Simulation summary

Sr3CaSe4 (space group Cmmm) was studied in PET-OMat-S+D3(BJ) (machine-learned potential), where its bulk modulus equals 45 GPa.

LiGaSTe (space group I2₁2₁2₁) was studied in HISS, where its calculated bandgap equals 3.37 eV.

K₂YBiSe₂S₂ (space group P2/m) was studied in DFT-HSE06, where its formation energy from the elements equals -1.44 eV per atom.

Rh₂CuGa (space group Fm-3m) was studied in HSEsol, where its calculated bandgap equals 0.00 eV.

CdHgZn₂Se₄ (space group Cm) was studied in DFT-PBEsol, where its wavenumber of the lowest-lying optical phonon at the Brillouin zone centre (negative if imaginary) equals 24.06 cm-1.

Within MS0, SnPd2Cu (space group Fm-3m) is found to have an average DOS within approximately ±0.2 eV of the Fermi level of 0.369 states/eV per atom and an average v_F of 9.544 10⁵ m/s.

Within optB88-vdW, WPt₂SSe₅ (space group P3m1) is found to have a wavenumber of the lowest-lying optical phonon at the Brillouin zone centre (negative if imaginary) of 21.47 cm-1.

Within AM05, CuGaTeS (space group Cc) is found to have a conduction-band effective mass of 0.09 m_0.

AgSi (space group P21/m) was studied in DFT-r2SCAN, where its average volume per atom equals 17.6 Å3/atom.

Within DFT-HSE06, Ta₂RhNiCu₂Al₂ (space group P-4m2) is found to have an average volume per atom of 14.0 Å3/atom.

BaAgInGa₂ (space group Imm2) was studied in MACE-MPA-0 (machine-learned potential), where its wavenumber of the lowest-lying optical phonon at the Brillouin zone centre (negative if imaginary) equals 55.45 cm-1.

InMoO₄F (space group C2/m) (under 1.5 GPa) was studied in DFT-r2SCAN (remark: without LO-TO splitting), where its top zone-centre optical mode equals 998 cm-1.

SrGa2O4 (space group Fd-3m) was studied in DFT-PBEsol, where its formation energy from the elements equals -2.10 eV per atom.

TiNb₂VN₄ (space group Pmm2) was studied in rVV10, where its average volume per atom equals 10.3 Å3/atom.

ZnIn₂GeO₆ (space group P-3m1) (using the ZnGa₂GeO₆ cell parameters) was studied in r²SCAN+D3(BJ), where its average nearest-neighbor distance ⟨d_NN⟩ equals 1.977 Å and its average of the 4 shortest interatomic distances from the In site equals 1.994 Å.

SrCu₂O₃ (space group Cmmm) was studied in DFT-HSE06, where its average DOS within approximately ±0.4 eV of the Fermi level equals 0.222 states/eV per atom.

Within PET-OMat-S (machine-learned potential), Li2InGaSe2Te2 (space group C2) is found to have a modulus of rigidity (Hill average) of 14.05 GPa, a Hill-averaged Young's modulus of 36.17 GPa, a ν (Hill average) of 0.287, a longitudinal wave speed c_L in a polycrystal of 3.264 km s⁻¹, a transverse sound velocity v_t of the polycrystalline aggregate of 1.785 km s⁻¹ and an elastic-constant Debye temperature T_D of 193.4 K.

ZnPb₃S₃Se (space group R3m) was studied in MACE-MPA-0 (machine-learned potential), where its wavenumber of the lowest-lying optical phonon at the Brillouin zone centre (negative if imaginary) equals -38.65 cm-1.

PdAl₆Ge₂ (space group P-62m) was studied in PET-OMAD-S (machine-learned potential), where its modulus of rigidity (Hill average) equals 37.84 GPa, its Hill-averaged Young's modulus equals 99.30 GPa, its c11 equals 146.9 GPa, its c12 equals 77.36 GPa, its c13 equals 51.96 GPa and its c33 equals 139.8 GPa.

Within rev-vdW-DF2, As2Se3 (space group P-3m1) (at 4 GPa) is found to have a wavenumber of the lowest-lying optical phonon at the Brillouin zone centre (negative if imaginary) of 74.53 cm-1, a directionally averaged lattice thermal conductivity κ_L at 300 K of 3.025 W/m-K, a lattice thermal conductivity perpendicular to the c axis at 300 K of 3.756 W/m-K, a κ_ph ∥ c at 300 K of 1.564 W/m-K and an isotropic average of the lattice thermal conductivity tensor at 300 K in the absence of isotopic disorder of 3.046 W/m-K. In experiments on As2Se3 (amorphous) at ambient pressure, the thermal conductivity is 0.205 W/(m K) and the thermal conductivity is 0.24 W/(m K).

Within DFT-HSE06, TaNb₂Mo₂Rh (space group I4mm) is found to have a formation energy from the elements of -0.32 eV per atom.

Ba₂Au₄ZnGaIn₂ (space group C222) was studied in DFT-HSE06, where its average DOS within approximately ±0.2 eV of the Fermi level equals 0.485 states/eV per atom.

Cd₂Hg₂ZnTe₅ (space group R3m) was studied in HSEsol, where its calculated E_g (direct) equals 0.695 eV and its direction-averaged hole mass m_h (harmonic mean) equals 0.140 m_0.

Within DFT-PBEsol, La₄Y₂O₉ (space group P-3m1) is found to have a wavenumber of the lowest-lying optical phonon at the Brillouin zone centre (negative if imaginary) of 52.35 cm-1, a mean electronic dielectric constant ε_∞ of 4.784, a directionally averaged lattice thermal conductivity κ_L at 300 K of 2.433 W/m-K, a lattice thermal conductivity perpendicular to the c axis at 300 K of 2.488 W/m-K, a κ_ph ∥ c at 300 K of 2.323 W/m-K and an isotropic average of the lattice thermal conductivity tensor at 300 K in the absence of isotopic disorder of 2.434 W/m-K.

Within SOGGA, CaAgYZn (space group P4mm) is found to have a calculated bandgap of 0.00 eV.

Within DFT-PBEsol, ZrVGa (space group P4/nmm) (remark: without LO-TO splitting) is found to have a top zone-centre optical mode of 273 cm-1.

Within r²SCAN+D3(BJ)-ATM, Be₂PN₃ (space group Cmc2₁) (+1.5% axial strain in the [001] direction) is found to have an average volume per atom of 7.8 Å3/atom.

Within DFT-HSE06, TlCdRhCl₆ (space group P312) is found to have a calculated bandgap of 3.28 eV.

Within HSE12s+SOC, LiSn2I5 (space group C2) (-1% uniaxial strain along [100]) is found to have a calculated bandgap of 1.52 eV.

Within PBEsol+SOC, Zr₄Al (space group I4/m) is found to have an average DOS within approximately ±0.2 eV of the Fermi level of 1.267 states/eV per atom.

Sc₄Au₄CuAg₃ (space group I4mm) was studied in DFT-r2SCAN, where its formation energy from the elements equals -0.60 eV per atom.

Within DFT-PBEsol, LaFeGe₃ (space group I4mm) is found to have an average DOS within approximately ±0.2 eV of the Fermi level of 0.494 states/eV per atom.